{"compound": "ordered AuSn0.25Ge0.75As", "space_group": "P1", "method": "SevenNet-l3i5 (machine-learned potential)", "incompressibility [GPa]": 46}
{"compound": "BaCaGeBi", "space_group": "Pmmm", "method": "DFT (r2SCAN)", "average volume per atom [Å3/atom]": 31.7}
{"compound": "ordered TiMoGe0.5Si0.5", "space_group": "P4mm", "method": "HISS", "calculated band gap [eV]": 0.00}
{"compound": "ordered Cd0.5Zn0.5S", "space_group": "P-4m2", "method": "PET-MAD-S 1.6 (machine-learned potential)", "Tr(κ_L)/3 at 300 K [W m-1 K-1]": 13.71, "lattice contribution to the thermal conductivity normal to the c axis at 300 K [W m-1 K-1]": 14.34, "c-axis component of the lattice thermal conductivity tensor at 300 K [W m-1 K-1]": 12.43, "average κ_L at 300 K (isotopically pure) [W m-1 K-1]": 14.64}
{"compound": "hexagonal delafossite YCuO2", "system": "(10-10) plane strained biaxially by -0.8%", "method": "DFT (r2SCAN)", "remark": "without LO-TO splitting", "highest phonon wavenumber at q = 0 (without LO–TO splitting) [cm-1]": 753}
{"compound": "LaPd2Al", "space_group": "R-3m", "method": "DFT (PBEsol)", "elastic stiffness coefficient c13 [GPa]": 68.18, "elastic stiffness coefficient c33 [GPa]": 115.4, "elastic stiffness coefficient c44 [GPa]": 26.66, "direction-averaged Drude plasma frequency [eV]": 5.097, "intraband plasma energy for polarisation parallel to the basal plane [eV]": 5.736, "free-carrier plasma energy in the c direction [eV]": 3.485}
{"compound": "In6Se3S", "space_group": "Pm", "method": "HISS", "density of electronic states g(E) within roughly 0.4 eV on either side of the Fermi level [states/eV per atom]": 0.152, "formation energy referenced to the R-3m phases of In3Se2 and In3S2 [meV atom⁻¹]": 2.716}
{"compound": "CrFeCoSi", "space_group": "F-43m", "method": "SCAN", "density of electronic states g(E) within roughly 0.2 eV on either side of the Fermi level [states/eV per atom]": 0.500, "average band velocity magnitude at E_F [10⁵ m/s]": 2.019, "degree of spin polarisation around E_F [%]": 99.98, "maximum site-projected spin moment [μ_B]": 1.862}